First-principles data

| formula | symmetry | case | method | result |
|---|---|---|---|---|
| RuNb2Ta2 | #139 | (101) surface, 9.4 Å thin film | r2SCAN+SOC | mean density of states in a window of roughly ±0.2 eV centred on EF 0.684 states/eV per atom |
| Nb6Mg3O11 | #164 | Y(Mg) center (6-fold site), substitution level 1/6 | N12 | theoretical widest DOS gap near the Fermi level EF 0.249 eV; theoretical E_gap (HOMO-LUMO) 0.000 eV |